## amorphous In-Ga-Zn oxide (In:Ga:Zn = 1:3:6), O atom (bonded to 2 In and 2 Zn; 2.69 Å from the defect) at an O vacancy holding one H (charge +1; as H on metal; the missing O was bonded to 3 In and 1 Zn; nearest metals In at 2.2 Å, In at 2.5 Å, Zn at 2.5 Å, In at 2.5 Å and In at 3.0 Å)
HSE06 on r²SCAN geometries results
remark: such values missed their lab check; a learned potential made the glass
¹⁷O C_Q: -1.82 MHz

## wurtzite ZnO, (Sn_Zn + Mg_Zn) complex, charge +1, spin 1/2, about Cs symmetry, nucleus: Zn with 4 O at 1.94 to 2.04 Å, 3.31 Å from the atom with the most spin, mean of 2 alike
r²SCAN on HSE06 geometries results
remark: probably depends on the cell's size
⁶⁷Zn electric quadrupole coupling e²qQ/h: 14.1 MHz
net spin within the atom's Voronoi cell: 0.010 electrons

## 3C-GaP, (V_P + Te_P) complex, charge 0, atom: Ga with 2 P at 2.40 Å, 1 Ga at 2.61 Å and 1 Te at 2.99 Å, 1.9 Å from the defect
r²SCAN ΔSCF results
remark: such values missed their lab check, which had only other elements; one k-point can split like atoms by about 0.3 eV
ΔBE(Ga 2p) vs. defect-free bulk: -0.02 eV
initial-state term of ΔEB(Ga 2p) (defective minus perfect crystal): 0.06 eV
final-state contribution to the Ga 2p core-level shift relative to the perfect crystal: -0.08 eV

## InGaZnO4 (P2/m), (N_O + N_O) complex, Ga and Zn ordered in rows, charge +1, spin 1/2, on the O site with 2 Ga and 2 Zn at a mean 1.99 Å and the O site with 2 Ga and 2 Zn at a mean 1.99 Å, about C2h symmetry, nucleus: O with 2 Ga at 1.88 to 2.16 Å and 2 Zn at 1.97 to 1.99 Å, 3.32 Å from the atom with the most spin, mean of 4 alike
PBEsol on HSE06 geometries results
¹⁷O isotropic hyperfine coupling constant: -3.08 MHz
¹⁷O anisotropic HFCC A_aniso (A∥ = A_iso + 2A_aniso): -1.86 MHz
net spin within the atom's Voronoi cell: 0.011 electrons